Computed values

SrEr2Se4 (Pnma) was studied in r2SCAN+rVV10, where its D_calc equals 6.53 g/cm^3 and its E_hull (compound itself excluded from the hull) equals -35 meV atom⁻¹. Experimentally, it has a density of 6.44 g/cm³ (CaFe2O4 type, X-ray density).

La2Sn2O7 pyrochlore was studied in r2SCAN, where its D_calc equals 6.75 g/cm^3, its E_hull (compound itself excluded from the hull) equals -120 meV atom⁻¹ and its cohesive energy (E_coh) equals 5.93 eV/atom.

Lu2HfO4S (R-3m) was studied in r2SCAN, where its D_calc equals 9.55 g/cm^3 and its cohesive energy (E_coh) equals 7.20 eV/atom.

BaRuO3 (Pmn21) was studied in r2SCAN, where its D_calc equals 6.47 g/cm^3, its E_hull (compound itself excluded from the hull) equals 18 meV atom⁻¹ and its cohesive energy (E_coh) equals 5.40 eV/atom.

Mg24Zn4V3MoO32 (P4/mmm) was studied in r2SCAN+U, where its D_calc equals 4.36 g/cm^3 and its E_hull (compound itself excluded from the hull) equals 83 meV atom⁻¹.

Tc3Ge2As (Pnma) was studied in r2SCAN+rVV10, where its D_calc equals 9.45 g/cm^3, its cohesive energy (E_coh) equals 5.35 eV/atom and its density of states at the Fermi energy equals 0.787 per eV per atom.

GeO2 (P2/m) was studied in r2SCAN, where its D_calc equals 5.96 g/cm^3, its E_hull (compound itself excluded from the hull) equals 37 meV atom⁻¹ and its cohesive energy (E_coh) equals 4.97 eV/atom. In the lab, GeO2 (phase not stated) shows a cohesive energy of 5.01 eV per atom (heats of formation). In the lab, GeO2 (rutile, P42/mnm) shows a density of 6.2777 g/cm³ (298 K, X-ray density).

Within r2SCAN, Nb31VGe15B (P1) is found to have a D_calc of 8.29 g/cm^3, an E_hull (compound itself excluded from the hull) of 26 meV atom⁻¹, a cohesive energy (E_coh) of 6.09 eV/atom and a density of states at the Fermi energy of 0.36 per eV per atom.

NaNbTeO6 (R3) was studied in r2SCAN, where its D_calc equals 5.08 g/cm^3, its E_hull (compound itself excluded from the hull) equals 10 meV atom⁻¹ and its cohesive energy (E_coh) equals 4.94 eV/atom.

Ti2GeSi3 (Pmmn) was studied in r2SCAN, where its D_calc equals 4.77 g/cm^3, its E_hull (compound itself excluded from the hull) equals 45 meV atom⁻¹, its cohesive energy (E_coh) equals 5.04 eV/atom and its density of states at the Fermi energy equals 0.25 per eV per atom.

Li47MoO24 (Pm) was studied in r2SCAN, where its D_calc equals 2.34 g/cm^3, its E_hull (compound itself excluded from the hull) equals 167 meV atom⁻¹ and its cohesive energy (E_coh) equals 3.85 eV/atom.

Within r2SCAN, Mn3Al3Ge (P4/nmm) is found to have a D_calc of 5.19 g/cm^3, an E_hull (compound itself excluded from the hull) of 12 meV atom⁻¹, a cohesive energy (E_coh) of 3.74 eV/atom and a density of states at the Fermi energy of 0.33 per eV per atom.

RbPbBiF6 (Cm) was studied in r2SCAN+U, where its D_calc equals 6.47 g/cm^3 and its E_hull (compound itself excluded from the hull) equals 24 meV atom⁻¹.

Within r2SCAN, Fe4SnSb3 (Amm2) is found to have a D_calc of 6.88 g/cm^3, an E_hull (compound itself excluded from the hull) of 97 meV atom⁻¹, a cohesive energy (E_coh) of 3.60 eV/atom and a density of states at the Fermi energy of 0.45 per eV per atom.

La4O4TeF2 (I4/mmm) was studied in r2SCAN, where its D_calc equals 6.24 g/cm^3, its E_hull (compound itself excluded from the hull) equals 2 meV atom⁻¹ and its cohesive energy (E_coh) equals 6.60 eV/atom.

ZrCl (R-3m) was studied in r2SCAN+rVV10, where its D_calc equals 4.64 g/cm^3, its cohesive energy (E_coh) equals 5.23 eV/atom and its density of states at the Fermi energy equals 0.231 per eV per atom.

Within r2SCAN, La5Pt14B6 (P4/mmm) is found to have a D_calc of 13.81 g/cm^3, a cohesive energy (E_coh) of 6.28 eV/atom and a density of states at the Fermi energy of 0.435 per eV per atom.

SrSc7Se4S4 (Pmmm) was studied in r2SCAN, where its D_calc equals 4.39 g/cm^3, its cohesive energy (E_coh) equals 5.20 eV/atom and its density of states at the Fermi energy equals 0.582 per eV per atom.

WMo2N3 (P4/mmm) was studied in r2SCAN, where its D_calc equals 10.09 g/cm^3, its E_hull (compound itself excluded from the hull) equals 72 meV atom⁻¹, its cohesive energy (E_coh) equals 6.06 eV/atom and its density of states at the Fermi energy equals 0.34 per eV per atom.

CsTh2TeSe2 (P-3m1) was studied in r2SCAN, where its D_calc equals 7.27 g/cm^3, its E_hull (compound itself excluded from the hull) equals 76 meV atom⁻¹, its cohesive energy (E_coh) equals 4.91 eV/atom and its density of states at the Fermi energy equals 0.43 per eV per atom.

Within r2SCAN+D4, Ta2Te3Se (Cm) is found to have a D_calc of 8.82 g/cm^3, an E_hull (compound itself excluded from the hull) of 34 meV atom⁻¹ and a density of states at the Fermi energy of 0.51 per eV per atom.

γ-Li3VO4 was studied in r2SCAN+U, where its D_calc equals 2.63 g/cm^3 and its E_hull (compound itself excluded from the hull) equals 5 meV atom⁻¹.

Li2VF6 (R-3) was studied in r2SCAN+rVV10, where its D_calc equals 3.13 g/cm^3, its E_hull (compound itself excluded from the hull) equals 69 meV atom⁻¹ and its cohesive energy (E_coh) equals 4.67 eV/atom.

TlGeSbO6 (P312) was studied in r2SCAN, where its D_calc equals 7.66 g/cm^3 and its cohesive energy (E_coh) equals 4.27 eV/atom.